Calculated properties

According to one-shot HSE06 on r²SCAN+rVV10 orbitals and geometries, a free-standing (110) film of 8 cation layers cut from tetragonal (P42/nmc) HfO2 (indexed on a 3.6 × 3.6 × 5.2 Å cell, with 2 H2O taken up on each face per 26 Å² cell) (remark: not checked against measurements; it may have no barrier to the lower form; sensitive to the arrangement of H; only metastable; the k-mesh can miss a band edge) has an ionisation potential averaged over the two faces of 6.66 eV, a mean electron affinity of the two faces of 0.60 eV and a calculated energy band gap (counting any surface states) of 6.06 eV.